## LaNOSr (Pmma)
DFT-r2SCAN results
highest phonon frequency ω_max: 558 cm^-1
frequency of the highest longitudinal optical (LO) mode at the Γ point: 558 cm^-1
mean phonon frequency: 230 cm^-1
Debye temperature ΘD based on the mean phonon frequency ⟨ω⟩: 441 K
maximum phonon gap width Δω_max: 0 cm^-1
zero-point energy: 42.8 meV atom⁻¹

## Cl3O12Y (P6_3/m)
DFT-r2SCAN results
mean Y on-site force constant: 168 N/m
mean Cl on-site force constant: 1360 N/m
mean O on-site force constant: 365 N/m

## CaMgO4Si olivine, holes in the valence band
HSE06 with spin–orbit coupling results
maximum PF/τ at 300 K: 14 ×10¹⁰ W/(m K² s)
maximum PF/τ at 600 K: 23 ×10¹⁰ W/(m K² s)
maximum PF/τ at 900 K: 26 ×10¹⁰ W/(m K² s)

## AlF6LiPd (P-31c)
DFT-r2SCAN results
remark: without LO-TO splitting
highest Γ-point phonon frequency: 698 cm^-1

## CdHg2S4Zn (I-42m)
DFT-r2SCAN results
remark: signs depend on the cell's orientation
second harmonic generation (SHG) coefficient d14: -48.6 pm/V

## BaCu2ZrS4 (I222)
DFT-r2SCAN results
highest polar LO phonon frequency: 388 cm^-1

## Bi4Mg5Sr (P-3m1), conduction electrons
HSE06 with spin–orbit coupling results
S (900 K, doping 1e+18 cm⁻³): -82 μV/K
S (900 K, doping 1e+19 cm⁻³): -93 μV/K
S (900 K, doping 1e+20 cm⁻³): -149 μV/K
S (900 K, doping 1e+21 cm⁻³): -55 μV/K

## CaIr2P2 (P3_221), holes in the valence band
HSE06 with spin–orbit coupling results
S (600 K, doping 1e+18 cm⁻³): 203 μV/K
S (600 K, doping 1e+19 cm⁻³): 485 μV/K
S (600 K, doping 1e+20 cm⁻³): 308 μV/K
S (600 K, doping 1e+21 cm⁻³): 126 μV/K